r2SCAN+rVV10 run on HgSn2O2Cl2 (#12) finished: V/N = 21 Å³ per atom
r²SCAN run on SnPb2STeSe (#44) (remark: doubtful) finished: hole effective mass m_h* harmonically averaged over directions = 0.123 mₑ
BEEF-vdW run on Cd3Pt2Sr (#191) finished: bulk modulus = 67 GPa
PET-OMAD-S (machine-learned potential) run on ZnLaGe (#187) finished: V/N = 22 Å³ per atom
HSE06 run on Mg4CsPAs2 (#123) finished: calculated electronic band gap = 2.0 eV
r²SCAN run on GaAl4PAs4 (Imm2) finished: static k value = 11
LDA run on PbVO2 (#166), uniaxial ε_[11-20] = +2%, ε_⊥ = 0 finished: magnetic moment per atom = 0.4 μ_B/atom
GGA-PBEsol run on AlGaBaS4 (#125) finished: CBM effective mass = 0.38 mₑ